Task: estimate the HSE06 result for Cu2LiAgBr4 (space group #23) (lattice fixed to that of KLiCu2Br4).
Answer: calculated minimum vertical band gap 2.921 eV